Relaxed structures from a DFT study of Mg at the Σ19 (331)[1-10] symmetric tilt grain boundary in fcc Cu

They can include metastable forms and reference structures, such as a clean host or a free molecule. Learned potentials proposed many of the starting structures, and made any amorphous part.

A bicrystal and its third vector (Cu223Mg), relaxed in r2SCAN:
224
Lattice="10.1135 0 0 5.0567 11.0209 0.0158 0.0001 0.0335 23.4117" pbc="T T T"
Cu 6.318 10.599 0.05
Cu 8.847 10.6 0.047
Cu 11.377 10.6 0.047
Cu 13.905 10.599 0.05
Cu 3.791 7.38 0.921
Cu 6.319 7.38 0.921
Cu 8.847 7.379 0.918
Cu 11.377 7.379 0.918
Cu 2.526 1.463 1.105
Cu 5.055 1.464 1.102
Cu 7.584 1.463 1.105
Cu 10.112 1.462 1.108
Cu 3.79 3.491 1.725
Cu 6.32 3.491 1.725
Cu 8.848 3.49 1.726
Cu 11.376 3.49 1.726
Cu 5.055 9.28 1.77
Cu 7.583 9.28 1.768
Cu 10.112 9.279 1.759
Cu 12.641 9.28 1.768
Cu 5.055 5.641 2.305
Cu 7.583 5.64 2.303
Cu 10.112 5.64 2.298
Cu 12.64 5.64 2.303
Cu 1.263 0.136 2.725
Cu 3.791 0.135 2.717
Cu 6.319 0.135 2.717
Cu 8.847 0.136 2.725
Cu 3.792 7.709 3.337
Cu 6.318 7.709 3.337
Cu 8.846 7.706 3.331
Cu 11.378 7.706 3.331
Cu 2.526 2.158 3.479
Cu 5.055 2.159 3.477
Cu 7.584 2.158 3.479
Cu 10.112 2.157 3.485
Cu 3.791 4.247 4.102
Cu 6.319 4.247 4.102
Cu 8.849 4.247 4.099
Cu 11.375 4.247 4.1
Cu 5.055 9.702 4.289
Cu 7.584 9.7 4.287
Cu 10.112 9.693 4.27
Cu 12.64 9.7 4.287
Cu 5.055 6.262 4.91
Cu 7.581 6.259 4.903
Cu 10.112 6.259 4.898
Cu 12.643 6.259 4.903
Cu 3.79 0.69 5.142
Cu 6.32 0.69 5.142
Cu 1.265 0.689 5.158
Cu 8.846 0.689 5.158
Cu 5.055 2.746 5.844
Cu 2.521 2.753 5.842
Cu 7.59 2.754 5.842
Cu 8.845 8.259 5.84
Cu 11.379 8.259 5.84
Cu 10.112 2.746 5.853
Cu 3.792 8.271 5.852
Cu 6.319 8.27 5.852
Cu 3.795 4.799 6.541
Cu 6.315 4.799 6.541
Cu 8.848 4.807 6.536
Cu 11.376 4.807 6.536
Cu 10.112 10.249 6.762
Cu 5.055 10.266 6.799
Cu 7.591 10.265 6.809
Cu 12.633 10.265 6.809
Cu 5.055 6.826 7.405
Cu 7.572 6.813 7.391
Cu 10.112 6.819 7.387
Cu 12.652 6.813 7.391
Cu 1.257 1.255 7.608
Cu 3.771 1.276 7.573
Cu 6.34 1.276 7.573
Cu 8.853 1.255 7.608
Cu 2.519 3.349 8.218
Cu 5.055 3.325 8.227
Cu 7.592 3.349 8.218
Cu 10.112 3.349 8.22
Cu 6.313 8.822 8.377
Cu 8.824 8.777 8.363
Cu 11.4 8.776 8.363
Cu 13.912 8.822 8.377
Cu 3.797 5.354 8.957
Cu 6.314 5.354 8.957
Cu 8.849 5.371 8.953
Cu 11.376 5.371 8.953
Mg 10.112 10.849 9.436
Cu 5.055 10.885 9.425
Cu 7.532 10.882 9.44
Cu 12.692 10.883 9.44
Cu 5.055 7.231 9.915
Cu 7.564 7.222 9.902
Cu 10.112 7.241 9.896
Cu 12.661 7.222 9.902
Cu 1.255 2.046 9.987
Cu 8.857 2.046 9.987
Cu 3.76 2.067 10.003
Cu 6.352 2.067 10.003
Cu 2.516 4.1 10.606
Cu 5.056 4.08 10.608
Cu 7.596 4.1 10.606
Cu 10.112 4.089 10.602
Cu 6.311 9.113 10.819
Cu 13.913 9.114 10.819
Cu 8.813 9.042 10.865
Cu 11.411 9.042 10.865
Cu 3.793 5.973 11.672
Cu 6.319 5.973 11.672
Cu 8.851 5.993 11.663
Cu 11.373 5.993 11.663
Cu 1.255 0.438 11.757
Cu 3.766 0.44 11.781
Cu 6.344 0.44 11.781
Cu 8.855 0.438 11.757
Cu 3.787 3.692 12.633
Cu 6.323 3.692 12.633
Cu 8.85 3.706 12.636
Cu 11.374 3.706 12.636
Cu 5.055 9.6 12.833
Cu 7.569 9.605 12.842
Cu 10.112 9.617 12.821
Cu 12.655 9.605 12.842
Cu 3.792 7.574 13.448
Cu 6.318 7.573 13.448
Cu 8.847 7.586 13.445
Cu 11.376 7.586 13.445
Cu 2.518 1.795 13.478
Cu 5.055 1.788 13.469
Cu 7.592 1.795 13.478
Cu 10.112 1.793 13.468
Cu 2.526 5.432 14.025
Cu 5.055 5.425 14.024
Cu 7.584 5.432 14.025
Cu 10.112 5.438 14.024
Cu 6.316 10.943 14.443
Cu 8.845 10.94 14.441
Cu 11.378 10.94 14.441
Cu 13.908 10.943 14.443
Cu 3.791 3.365 15.048
Cu 6.319 3.365 15.048
Cu 8.849 3.369 15.05
Cu 11.374 3.369 15.05
Cu 5.055 8.912 15.202
Cu 7.582 8.913 15.205
Cu 10.112 8.916 15.197
Cu 12.641 8.913 15.205
Cu 3.791 6.823 15.825
Cu 6.319 6.823 15.825
Cu 8.848 6.826 15.823
Cu 11.376 6.826 15.823
Cu 2.526 1.38 16
Cu 5.055 1.379 15.997
Cu 7.584 1.38 16
Cu 10.112 1.382 16
Cu 2.527 4.813 16.627
Cu 5.055 4.811 16.628
Cu 7.583 4.812 16.627
Cu 10.112 4.815 16.628
Cu 6.319 10.385 16.865
Cu 8.848 10.384 16.865
Cu 11.376 10.384 16.865
Cu 13.905 10.385 16.865
Cu 3.791 2.814 17.564
Cu 6.319 2.814 17.564
Cu 8.847 2.815 17.564
Cu 11.377 2.815 17.564
Cu 5.055 8.324 17.567
Cu 7.583 8.324 17.567
Cu 10.112 8.324 17.564
Cu 12.64 8.324 17.567
Cu 3.791 6.265 18.267
Cu 6.319 6.265 18.267
Cu 8.847 6.265 18.266
Cu 11.376 6.265 18.266
Cu 2.527 0.814 18.501
Cu 5.055 0.814 18.5
Cu 7.584 0.814 18.501
Cu 10.112 0.815 18.501
Cu 2.527 4.251 19.129
Cu 5.055 4.25 19.13
Cu 7.583 4.251 19.129
Cu 10.112 4.251 19.129
Cu 6.319 9.825 19.306
Cu 8.848 9.824 19.306
Cu 11.376 9.824 19.306
Cu 13.905 9.825 19.306
Cu 5.055 7.735 19.933
Cu 7.583 7.735 19.933
Cu 10.112 7.735 19.931
Cu 12.641 7.735 19.933
Cu 1.263 2.259 20.076
Cu 3.791 2.259 20.075
Cu 6.32 2.258 20.076
Cu 8.848 2.259 20.076
Cu 3.791 5.711 20.694
Cu 6.319 5.711 20.694
Cu 8.848 5.711 20.692
Cu 11.376 5.711 20.692
Cu 2.527 0.196 21.106
Cu 5.055 0.195 21.106
Cu 7.584 0.196 21.106
Cu 10.112 0.196 21.107
Cu 2.527 3.833 21.644
Cu 5.055 3.832 21.644
Cu 7.584 3.833 21.644
Cu 10.112 3.833 21.644
Cu 6.32 9.069 21.683
Cu 8.848 9.068 21.683
Cu 11.376 9.068 21.683
Cu 13.905 9.069 21.683
Cu 5.055 7.043 22.308
Cu 7.583 7.043 22.307
Cu 10.112 7.042 22.306
Cu 12.641 7.043 22.307
Cu 1.262 1.934 22.492
Cu 3.79 1.934 22.491
Cu 6.32 1.934 22.491
Cu 8.848 1.934 22.492
Cu 3.791 5.158 23.361
Cu 6.319 5.158 23.361
Cu 8.847 5.157 23.36
Cu 11.377 5.157 23.36
